When RuO4 adsorbed on a full inhibitor layer of 2,2,6,6-tetramethyl-3,5-heptanedione (enol) (bound by Hthd → C11H19O2* + ½ H2; 1.3 per nm²) on clean (111) surface of copper (in-plane cell area 1.48 nm²) is calculated with r2SCAN+rVV10 (remark: the inhibitors move aside, over an unknown barrier), the shortest distance from the molecule's O to the surface's Cu is 1.96 Å, the elevation of the precursor's Ru above the highest non-hydrogen atom of the undisturbed layer is -2.8 Å and the net Bader charge on the adsorbed molecule is -2.12 e.